Calculated properties

interstitial N at the (101) twin boundary in NiSi with the MnP structure, 1 solute atom per 1.01 nm² by RPBE (remark: not checked against measurements) => segregation energy from an interstitial site in bulk NiSi (negative if bound) (most stable site) -1.48 eV